Hf3ZrTi4Si8 (Pm) by GGA-PBEsol -> cell parameter a 6.689 Å, lattice constant b 3.692 Å, cell length c 10.18 Å
Ge3SiO8 (Cmmm, no. 65) by r²SCAN -> cell parameter a 6.148 Å, lattice constant b 6.168 Å, cell length c 5.658 Å
WMoCuAl5 (P4/mmm), Zn substituting for Al (next to 8 Al and 4 W), 1 in 20 by GGA-PBEsol -> cell parameter a 3.751 Å, cell length c 8.205 Å, average distance from the dopant site to its 12 nearest neighbors 2.778 Å, atomic volume change ΔΩ/Ω_0 -0.189 %
Zr2Mo2C3Si (P6_3mc, no. 186) by r²SCAN -> cell parameter a 3.205 Å, cell length c 23.15 Å
Bi4AsTe4Cl (C2/m, no. 12) by PBE+D3(BJ) -> cell parameter a 19.75 Å, lattice constant b 4.298 Å, cell length c 7.466 Å, theoretical density 7.686 g cm⁻³, average nearest-neighbor distance ⟨d_NN⟩ 3.037 Å, interaxial angle β in the conventional cell 96.82 deg
In2Ga2SSe3 (P3m1, no. 156), palladium atom occupying an indium lattice site (next to 1 Ga and 3 Se), 1-in-8 replacement by PBE+D3(BJ) -> cell parameter a 3.849 Å, cell length c 15.89 Å, average distance from the dopant site to its 4 nearest neighbors 2.474 Å, atomic volume change ΔΩ/Ω_0 -2.111 %
In2ScN3 (Cmc21) by GGA-PBE -> cell parameter a 3.570 Å, lattice constant b 18.43 Å, cell length c 5.661 Å
Sr2ZrSnO6 (I4/m, no. 87), potassium atom occupying a strontium lattice site, 1-in-6 replacement by GGA-PBE -> cell parameter a 5.817 Å, cell length c 8.336 Å, average distance from the dopant site to its 8 nearest neighbors 2.871 Å, atomic volume change ΔΩ/Ω_0 0.874 %
HfWN (P31m), C substituting for N (site 1 of 2), 16.7% C by LDA -> cell parameter a 5.260 Å, cell length c 4.919 Å, average distance from the dopant site to its 6 nearest neighbors 2.156 Å, atomic volume change ΔΩ/Ω_0 0.521 %
TiN (I4/mmm), Se substituting for N, under -0.75% of biaxial strain in the (001) plane, 1 in 16 by GGA-PBEsol -> cell parameter a 2.951 Å, cell length c 4.321 Å, average distance from the dopant site to its 6 nearest neighbors 2.326 Å, atomic volume change ΔΩ/Ω_0 2.434 %
WRuO4 (Cmmm, no. 65) by r²SCAN -> cell parameter a 6.764 Å, lattice constant b 6.859 Å, cell length c 2.826 Å
V6FeNi (Pm-3) by GGA-PBEsol -> cell parameter a 4.597 Å, theoretical density 7.184 g cm⁻³, average nearest-neighbor distance ⟨d_NN⟩ 2.350 Å, Fe–neighbour distance averaged over the 12 closest atoms 2.565 Å
IrPtGeSi (Pm) by GGA-PBE -> cell parameter a 5.566 Å, lattice constant b 3.632 Å, cell length c 6.169 Å, interaxial angle β in the conventional cell 90.25 deg
NbWS2Se2 (P-6m2, no. 187), vanadium atom occupying a niobium lattice site, 1-in-4 replacement by PBE+D3(BJ) -> cell parameter a 3.259 Å, cell length c 12.40 Å, average distance from the dopant site to its 6 nearest neighbors 2.498 Å, atomic volume change ΔΩ/Ω_0 -1.083 %
In4PAs3 (P-4m2, no. 115), cadmium atom occupying an indium lattice site (next to 2 As and 2 P), 1-in-16 replacement by GGA-PBEsol -> cell parameter a 4.252 Å, cell length c 12.13 Å, average distance from the dopant site to its 4 nearest neighbors 2.586 Å, atomic volume change ΔΩ/Ω_0 -0.405 %
PdPtTe2 (Pm, no. 6), aluminum atom occupying a platinum lattice site (site 2 of 3), 12.5% Al substitution by GGA-PBE -> cell parameter a 7.195 Å, lattice constant b 7.550 Å, cell length c 7.330 Å, average distance from the dopant site to its 4 nearest neighbors 2.727 Å, atomic volume change ΔΩ/Ω_0 0.561 %
TiNiSi4 (R-3m, no. 166), aluminum atom occupying a silicon lattice site (7-fold site), 1-in-16 replacement by GGA-PBEsol -> cell parameter a 3.651 Å, cell length c 22.73 Å, average distance from the dopant site to its 7 nearest neighbors 2.535 Å, atomic volume change ΔΩ/Ω_0 0.859 %
Cd2SnSe3 (P-3m1, no. 164), gallium atom occupying a tin lattice site, 1-in-4 replacement by GGA-PBE -> cell parameter a 4.104 Å, cell length c 10.05 Å, average distance from the dopant site to its 6 nearest neighbors 2.916 Å, atomic volume change ΔΩ/Ω_0 -2.051 %
RuNi (R-3m, no. 166), palladium atom occupying a nickel lattice site, 1-in-16 replacement by GGA-PBE -> cell parameter a 2.624 Å, cell length c 12.70 Å, average distance from the dopant site to its 12 nearest neighbors 2.657 Å, atomic volume change ΔΩ/Ω_0 1.017 %
SiGe (Pm, no. 6), aluminum atom occupying a silicon lattice site (site 3 of 6), 1-in-12 replacement by GGA-PBE -> cell parameter a 6.885 Å, lattice constant b 3.982 Å, cell length c 9.791 Å, average distance from the dopant site to its 4 nearest neighbors 2.449 Å, atomic volume change ΔΩ/Ω_0 1.275 %
AgCu6 (C2/m) by r²SCAN -> cell parameter a 8.234 Å, lattice constant b 3.643 Å, cell length c 5.811 Å, theoretical density 9.401 g cm⁻³, average nearest-neighbor distance ⟨d_NN⟩ 2.522 Å, interaxial angle β in the conventional cell 97.64 deg
SiO2 (C2, no. 5) by GGA-PBEsol -> cell parameter a 7.631 Å, lattice constant b 12.01 Å, cell length c 4.939 Å
ScTiN2 (P4/mmm, no. 123) by r²SCAN -> cell parameter a 3.090 Å, cell length c 4.359 Å
TlGaSeTe (P3m1, no. 156) by PBE+D3(BJ) -> cell parameter a 4.099 Å, cell length c 32.99 Å, theoretical density 6.650 g cm⁻³, average nearest-neighbor distance ⟨d_NN⟩ 2.669 Å, average interlayer distance d 8.249 Å
CdHgZn4Te6 (P3m1, no. 156) by GGA-PBE -> cell parameter a 4.462 Å, cell length c 22.15 Å
SnGe2SiO8 (Cmmm, no. 65) by r²SCAN -> cell parameter a 6.218 Å, lattice constant b 6.336 Å, cell length c 5.847 Å
In3Ga2Sb2As3 (Cm, no. 8) by GGA-PBE -> cell parameter a 7.598 Å, lattice constant b 4.387 Å, cell length c 18.12 Å
tetragonal CsO2 (I4/mmm, no. 139) by GGA-PBE -> cell parameter a 4.463 Å, cell length c 7.348 Å, theoretical density 3.741 g cm⁻³, average nearest-neighbor distance ⟨d_NN⟩ 1.895 Å, minimum nearest-neighbour distance 1.341 Å [expt.: a = 6.293 Å (tetragonal), density = 3.8 g/cm³ (tetragonal, X-ray density, powder X-ray diffraction)]
K2SnCl6 (P21/c), Na substituting for K, 1 in 8 by GGA-PBEsol -> cell parameter a 6.991 Å, lattice constant b 7.306 Å, cell length c 12.04 Å, average distance from the dopant site to its 8 nearest neighbors 3.156 Å, atomic volume change ΔΩ/Ω_0 -0.224 %
CSi2 (C2/m, no. 12) by GGA-PBE -> cell parameter a 11.28 Å, lattice constant b 3.232 Å, cell length c 4.891 Å, interaxial angle β in the conventional cell 115.7 deg
Fe5PtNi4 (P4/mmm) by GGA-PBEsol -> cell parameter a 2.543 Å, cell length c 17.61 Å, theoretical density 10.34 g cm⁻³, average nearest-neighbor distance ⟨d_NN⟩ 2.488 Å, minimum nearest-neighbour distance 2.481 Å
ZnAl2O4 (I4_1/amd, no. 141), indium atom occupying a zinc lattice site, 1-in-4 replacement by GGA-PBEsol -> cell parameter a 5.802 Å, cell length c 8.209 Å, average distance from the dopant site to its 4 nearest neighbors 2.085 Å, atomic volume change ΔΩ/Ω_0 4.094 %